DFT results

1. Pd7Mo (I4/mmm, no. 139), -2.25% biaxial strain in the (100) plane, other dimensions held: HSE06 hybrid DFT calculated band gap 0.00 eV
2. Ga6AlInAs7Sb (Cm): GFN1-xTB (tight binding) volume 24.3 Å³/atom
3. In2ZnGeAs4 (I-42m, no. 121), on the lattice of ZnIn2SnAs4: HSE06 hybrid DFT calculated band gap 0.32 eV
4. AlIn3NSb3 (P3m1, no. 156): MACE-MPA-0 (machine-learned potential) bulk modulus 47 GPa
5. SnTiSr2O6 (Pmm2, no. 25): GGA-PBEsol energy of formation -2.76 eV/atom
6. CoSr2B2O6 (C2/m, no. 12), +3% biaxial strain in the (001) plane: vdW-DF net moment 0.27 μB/atom
7. NpLi3S4 (Pmmm, no. 47): HISS calculated band gap 0.00 eV
8. GaCu2CoSc4 (R-3m, no. 166): r2SCAN+rVV10 volume 16.7 Å³/atom
9. Hg3Sn3Se4Te2 (C2/m): PET-OMAD-S (machine-learned potential) energy of formation -0.23 eV/atom
10. BiLuBa2O6 (C2/m, no. 12): HSE06 hybrid DFT volume 15.5 Å³/atom
11. PbInScCl6 (P312, no. 149): WC (remark: without LO-TO splitting) top optical phonon 279 cm-1
12. VHf2S2Se4 (P3m1, no. 156): PET-OMat-S (machine-learned potential) (remark: doubtful: it includes the strain energy of another functional's geometry) energy of formation -1.12 eV/atom